ωB97M-V//ωB97X-D3(BJ) predicts that the gas-phase dissociative electron attachment e⁻ + Sn(NEtMe) → Sn + NEtMe⁻ (remark: not checked against measurements; an atom's spin-orbit lowering may be too small) has a 0 K thermochemical threshold energy of 1.86 eV.
B2GP-PLYP-D3(BJ)//ωB97X-D3(BJ) predicts that the gas-phase dissociative ionization e⁻ + Se(iPr)Cl → SeCl + iPr⁺ + 2 e⁻ (remark: not checked against measurements) has a 0 K thermochemical threshold energy of 9.86 eV.
r²SCAN-D4//ωB97X-D3(BJ) gives the gas-phase dissociative ionization e⁻ + CoHF → CoH + F⁺ + 2 e⁻ (remark: not checked against measurements) a 0 K thermochemical threshold energy of 22.46 eV.
r²SCAN-D4//ωB97X-D3(BJ) predicts that H-atom loss on electron ionization of gaseous HN₃ (products: NNN⁺ + H + 2 e⁻) (parent molecule: hydrazoic acid) has a 0 K thermochemical threshold energy of 14.66 eV.
r²SCAN-D4//ωB97X-D3(BJ) gives the gas-phase dissociative electron attachment e⁻ + SiMe2(OMe)2 → SiMe2(OMe) + OCH3⁻ (remark: not checked against measurements) a 0 K thermochemical threshold energy of 3.46 eV.
CCSD(T)//ωB97X-D3(BJ) gives the dissociative attachment of a free electron to WHF₅ (gas phase, products WF₅⁻ and H) (remark: not checked against measurements) a 0 K thermochemical threshold energy of -0.41 eV.
PBE0-D3(BJ)//ωB97X-D3(BJ) predicts that the gas-phase dissociative electron attachment e⁻ + Mo(EtCp)(NO) → Mo(EtCp)⁻ + NO (remark: not checked against measurements; a ground state's spin is unsure) has a 0 K thermochemical threshold energy of 2.64 eV.
ωB97M-V//ωB97X-D3(BJ) gives the reaction ScH(g) + e⁻ → Sc⁺(g) + H⁻(g) + e⁻ (remark: not checked against measurements; a ground state's spin is unsure; spin-contaminated) a 0 K thermochemical threshold energy of 7.99 eV.
r²SCAN-D4//ωB97X-D3(BJ) gives the gas-phase DEA channel GaH₂(OH₂) + e⁻ → GaH₂⁻ + H₂O (remark: not checked against measurements) a 0 K thermochemical threshold energy of -0.67 eV.
CCSD(T)//ωB97X-D3(BJ) predicts that the gas-phase dissociative electron attachment e⁻ + SbH2(iPr) → SbH(iPr) + H⁻ (remark: not checked against measurements) has a 0 K thermochemical threshold energy of 2.07 eV.
ωB97M-V//ωB97X-D3(BJ) gives the gas-phase dissociative electron attachment e⁻ + CH3CHFCH3 → iPr + F⁻ (parent molecule: 2-fluoropropane) (remark: not checked against measurements) a 0 K thermochemical threshold energy of 1.58 eV.
B2GP-PLYP-D3(BJ)//ωB97X-D3(BJ) gives the gas-phase dissociative ionization e⁻ + Ru(EtCp)(CO) → Ru(CO) + EtCp⁺ + 2 e⁻ (remark: not checked against measurements; a ground state's spin is unsure) a 0 K thermochemical threshold energy of 11.62 eV.
PBE0-D3(BJ)//ωB97X-D3(BJ) predicts that the ionizing electron–Si₂H₅(NiPr₂) collision in the gas phase that yields the SiH₂(NiPr₂) cation, a neutral SiH₃ fragment and 2 free electrons (parent molecule: (diisopropylamino)disilane) (remark: not checked against measurements) has a 0 K thermochemical threshold energy of 9.11 eV.
CCSD(T)//ωB97X-D3(BJ) predicts that the gas-phase dissociative ionization e⁻ + HfCl(OEt) → Hf(OEt)⁺ + Cl + 2 e⁻ (remark: not checked against measurements; the spin-orbit correction may lower a closed shell slightly too much; spin-contaminated) has a 0 K thermochemical threshold energy of 11.30 eV.
r²SCAN-D4//ωB97X-D3(BJ) predicts that ion-pair production in the gas phase (e + CHF₂ → CF₂⁺ + H⁻ + e) (remark: not checked against measurements) has a 0 K thermochemical threshold energy of 13.30 eV.
PBE0-D3(BJ)//ωB97X-D3(BJ) gives the dissociative attachment of a free electron to TaOI₂ (gas phase, products TaI₂⁻ and O) (remark: not checked against measurements; a ground state's spin is unsure) a 0 K thermochemical threshold energy of 6.30 eV.
PBE0-D3(BJ)//ωB97X-D3(BJ) gives the gas-phase dissociative electron attachment e⁻ + c-C4H7F → C4H6F⁻ (SMILES F[C]1CCC1) + H (parent molecule: fluorocyclobutane) (remark: not checked against measurements) a 0 K thermochemical threshold energy of 3.87 eV.
PBE0-D3(BJ)//ωB97X-D3(BJ) predicts that the dissociative attachment of a free electron to IrH(PF₃)₂ (gas phase, products Ir(PF₃)₂⁻ and H) (remark: not checked against measurements) has a 0 K thermochemical threshold energy of 0.45 eV.
PBE0-D3(BJ)//ωB97X-D3(BJ) predicts that the gas-phase dissociative ionization e⁻ + SiCl2(py) → SiCl2 + pyridine⁺ + 2 e⁻ (py: pyridine) (remark: not checked against measurements) has a 0 K thermochemical threshold energy of 10.04 eV.
r²SCAN-D4//ωB97X-D3(BJ) predicts that the gas-phase dissociative electron attachment e⁻ + CuCl(N2) → Cu(N2)⁻ + Cl (remark: not checked against measurements) has a 0 K thermochemical threshold energy of 3.94 eV.
r²SCAN-D4//ωB97X-D3(BJ) predicts that the gas-phase dissociative ionization e⁻ + HfCp2Br2 → HfCpBr2⁺ + Cp + 2 e⁻ (remark: not checked against measurements) has a 0 K thermochemical threshold energy of 10.46 eV.
PBE0-D3(BJ)//ωB97X-D3(BJ) gives the gas-phase dissociative ionization e⁻ + HfBr(NMe2) → Hf(NMe2) + Br⁺ + 2 e⁻ (remark: not checked against measurements; includes a large, rough spin-orbit shift; the spin-orbit correction may lower a closed shell slightly too much) a 0 K thermochemical threshold energy of 16.30 eV.
B2GP-PLYP-D3(BJ)//ωB97X-D3(BJ) gives the gas-phase dissociative ionization e⁻ + HfCpF → HfF⁺ + Cp + 2 e⁻ (remark: not checked against measurements) a 0 K thermochemical threshold energy of 11.55 eV.
r²SCAN-D4//ωB97X-D3(BJ) predicts that the gas-phase dissociative electron attachment e⁻ + ZnCl(NEtMe) → ZnCl⁻ + NEtMe (remark: not checked against measurements) has a 0 K thermochemical threshold energy of 0.65 eV.